Computed values

PET-OMAD-S (machine-learned potential) gives gamma-MoC (space group P-6m2) (remark: without LO-TO splitting) a highest phonon wavenumber at q = 0 (without LO–TO splitting) of 590 cm^-1.
PBEsol+D3(BJ) predicts that MgGeAsP (space group I212121) has a bulk modulus B of 67 GPa.
HSE06+D3 predicts that Ga2TeSe (space group P-6m2) (+2.4% strain along the [11-20] axis, no transverse cell relaxation) has a mean nearest-neighbour (NN) spacing of 2.510 Å, a smallest first-neighbour distance of selenium of 2.510 Å and a first-shell Se bond distance (max.) of 2.532 Å.
PET-OMat-S (machine-learned potential) predicts that Au3PtCa2 (space group R-3m) has a lowest optical phonon frequency at Γ (imaginary shown as negative) of 39.86 cm^-1.